{"formula": "the reaction CCHC(C)CH(C)O* → CCHC(C)CHO* + C* on Ru(10-11)", "xc": "optB88-vdW//rev-vdW-DF2", "remark": "not checked against measurements", "reaction energy (each species adsorbed separately) [eV]": -1.08}
{"formula": "CH₃CH(CH₃)NCH₂(ads) → CH₃CH(CH₃)NCH(ads) + H(ads) on NiSi(111) with mixed Ni/Si termination", "xc": "r2SCAN+rVV10//rev-vdW-DF2", "remark": "not checked against measurements", "reaction energy (each species adsorbed separately) [eV]": 0.03}
{"formula": "the reaction Mo(N(CH3)2)2* → Mo(N(CH3)2)* + N(CH3)2* on Mo(110)", "xc": "optB88-vdW//rev-vdW-DF2", "remark": "this method puts whole depositions too far uphill", "reaction energy (each species adsorbed separately) [eV]": 0.59}
{"formula": "reaction cyclo[CH2CH2CH2CH2CH2CH]* → cyclo[CH2CH2CH2CH2CHCH]* + H* on Si-terminated TiSi(210) (axes b < c < a)", "xc": "r2SCAN+rVV10//rev-vdW-DF2", "remark": "not checked against measurements", "reaction energy (each species adsorbed separately) [eV]": 0.32}
{"formula": "the reaction SiH2CH3* → CH3* + SiH2* on Cu(111)", "xc": "r2SCAN+rVV10//rev-vdW-DF2", "remark": "not checked against measurements", "reaction energy (each species adsorbed separately) [eV]": 0.83}
{"formula": "SiH₃F(ads) → SiH₃(ads) + F(ads) on CoSi(100) with mixed Co/Si termination", "xc": "optB88-vdW//rev-vdW-DF2", "remark": "not checked against measurements", "reaction energy (each species adsorbed separately) [eV]": 0.02}
{"formula": "MoH₂* → MoH* + H* on the Si-terminated (101̄1) surface of hexagonal MoSi₂", "xc": "r2SCAN+rVV10//rev-vdW-DF2", "remark": "this method puts whole depositions too far uphill; the surface itself rearranges; an adsorbed atom has sunk below the surface", "reaction energy (each species adsorbed separately) [eV]": -0.01}
{"formula": "the reaction Ti(N(CH3)2)2Cl2* → Ti(N(CH3)2)Cl2* + N(CH3)2* on N/Ti-terminated TiN(100)", "xc": "optB88-vdW//rev-vdW-DF2", "remark": "this method puts whole depositions too far uphill", "reaction energy (each species adsorbed separately) [eV]": 1.10}
{"formula": "C₂H₂* → CHC* + H* on the Si-terminated TaSi₂(101̄2) surface", "xc": "rev-vdW-DF2", "remark": "not checked against measurements", "reaction energy (each species adsorbed separately) [eV]": -0.10}
{"formula": "Si(001)-(2×1):H surface, apart from the reacting sites", "case": "reaction GeH2(g) → GeH2* (addition to dangling bonds; the Ge atom bridges the two sites) at the two atoms of one dimer (bare Si and bare Si), surface supercell of 2.36 nm²", "xc": "HSE06-D3(BJ)//r2SCAN+rVV10", "remark": "not checked against measurements", "reaction energy (from the separated reactants to the product) [eV]": -3.18}
{"formula": "non-crystalline HfO₂ with 6.7 surface OH groups per square nanometer", "case": "reaction O-[C3H9Si]* + HfCp(NMe2)3 → O-Hf(C5H5)(NMe2)2* + [C3H9Si]NMe2 (HfCp(NMe2)3 = (cyclopentadienyl)tris(dimethylamido)hafnium) at a full inhibitor layer of (dimethylamino)trimethylsilane (bound by SiMe3(NMe2) + H* → SiC3H9* + C2H7N; 2.5 per nm²), less one molecule per cell,, supercell area of 1.19 nm²", "xc": "optB88-vdW//r2SCAN+rVV10", "remark": "not checked against measurements; one patch of a glass that a learned potential made; other bonds change too", "reaction energy (from the separated reactants to the adsorbed products) [eV]": -1.16, "reaction energy (from the separated reactants to the separated products) [eV]": -0.53}
{"formula": "reaction Ru(C6H6)* → Ru* + C6H6* on Ru/Si-terminated CsCl-type RuSi(110)", "xc": "RPBE//rev-vdW-DF2", "remark": "this method puts whole depositions too far uphill", "reaction energy (each species adsorbed separately) [eV]": 2.06}